Simulation summary

Formula  Symmetry  Method  Result
KIBr  C2/m  r2SCAN+rVV10 shifted to the HSE06 gap  ν_d 7.6
HgAg2Cl6  P21/c  r2SCAN+rVV10  V_zz at the Ag nucleus -6.93 ×10²¹ V/m²; quadrupole asymmetry parameter for silver 0.12; V_zz at the Hg nucleus 31.5 ×10²¹ V/m²; quadrupole asymmetry parameter for mercury 0.22; absolute value of eQV_zz/h at the mercury nucleus 295 MHz; Hg NQR frequency ν_NQR (highest line) 149 MHz
Sr4GaP  Cmmm  r2SCAN  V_zz at the P nucleus 0.72 ×10²¹ V/m²; quadrupole asymmetry parameter for phosphorus 0.72
PbTiO3(210) [P4mm] on Li3NbO4(100) [I-43m]  -  r2SCAN+rVV10 with HSE06 band edges  valence-band offset (PbTiO3 minus Li3NbO4) 1.74 eV; conduction-band offset (PbTiO3 minus Li3NbO4) -0.90 eV